1. Ag4 Cd1 P12 (P2$_1$/c, monoclinic): Slack's formula on r2SCAN's elastic constants κ$_L$ (Slack, 300 K) 1.2 W/m-K
2. C2 Mo1 Zr1 (P6$_3$/mmc, hexagonal): DFT (r2SCAN) total magnetic moment per atom 0.00 Bohr magnetons per atom
3. Cl1 Cu3 K2 S2 (R$\bar{3}$m, rhombohedral): r2SCAN+rVV10 shear modulus 12 GPa, Young's modulus (Y) 29 GPa
4. Si4As2O11 (P1): DFT (r2SCAN) crystal density 2.71 g/cc, ΔE vs. competing phases 34 meV/atom, cohesive energy per atom 5.75 eV atom⁻¹
5. Ca2 Mg1 Si1 Te1 (P4/nmm, tetragonal), temperature: 300: DFT (r2SCAN) lattice thermal conductivity κ$_L$ in the c direction at 300 K from the phonon BTE with the r2SCAN functional 1.94 W/m-K
6. B7 Be1 P8 (F$\bar{4}$3m, cubic), spin-orbit: if heavy: DFT (r2SCAN) minimum over directions of the phonon-limited resistivity ρ at 300 K (r2SCAN, with SOC correction if any) 29.14 μΩ-cm, ratio of worst-direction to best-direction resistivity in r2SCAN, after any SOC correction 1.00, r2SCAN Ziman electron-phonon resistivity at 77 K, SOC-corrected where applicable 1.66 μΩ-cm, relative increase in electron-phonon resistivity with temperature at 300 K in r²SCAN (spin-orbit correction included, if any) 0.563 % per K, electron transport relaxation time τ$_{tr}$ at 300 K (Drude model, r2SCAN, incl. any SOC correction) 13.2 fs, ω$_p$ (r2SCAN + SOC correction, if any) 3.57 eV
7. Be5 N2 O2 (10$\bar{1}$0) (P6$_3$/mmc, hexagonal): DFT (r2SCAN) ionization energy 4.82 eV
8. Na2Ca(O2)2 (Immm): BSE on r2SCAN linear dichroism in O K-edge XAS 16.28 Mb, BSE core-exciton binding energy of the first O K-edge peak 4.8 eV
9. La4 O15 Ti1 V4 (10$\bar{2}$) (C2/c, monoclinic): DFT (r2SCAN) surface energy σ 1.23 J/m^2
10. CuBe2GaTe4 (I-4), temperature: 300: r2SCAN+rVV10 lattice thermal conductivity κ$_L$ in the c direction at 300 K from the phonon BTE with the r2SCAN functional 17.83 W/m-K
11. O3 Sr1 Tc1 (P6$_3$/mmc, hexagonal): DFT (r2SCAN) formation energy per atom -2.36 eV atom⁻¹
12. Al1 Sb1 Te1 Zn1 (R3m, rhombohedral): AMSET without the carriers' screening of phonons (r2SCAN's bands fitted to HSE06's, with spin-orbit coupling) Fröhlich scattering fraction for holes in the impurity-free crystal at 900 K 86 %, best-to-worst-axis S²σ ratio at 900 K from AMSET, at the hole concentration that maximises the best-axis S²σ 1.4, p-type PF_max (AMSET, best axis, 900 K) 24.8 μW/(cm K²), σ (p = 10¹⁹ cm⁻³, 900 K, AMSET) 51 S/cm, AMSET-calculated mobility at 900 K for a hole concentration of 10¹⁹ cm⁻³ 32 cm²/Vs
13. Al1 As3 K1 Na5 (C2/m, monoclinic): hybrid DFT (HSE06) calculated smallest valence-to-conduction band separation at the same k-point 1.30 eV
14. Se2 Ta1 Tl3 (R3m, rhombohedral): r2SCAN+rVV10 bulk modulus K 46 GPa
15. As2 Rb2 Zr1 (P$\bar{4}$m2, tetragonal): r2SCAN+rVV10 crystal density 4.29 g/cc, ΔE vs. competing phases 213 meV/atom, cohesive energy per atom 3.39 eV atom⁻¹
16. Al1 F6 N1 O1 Zn1 (P3, trigonal): r2SCAN+D3 shear modulus 15 GPa, Young's modulus (Y) 40 GPa